Within r²SCAN, GaZnCuNi (P4mm) is found to have an interband ε$_2$ at 3 eV of 12 and an interband ε$_2$ at 5 eV of 9.7.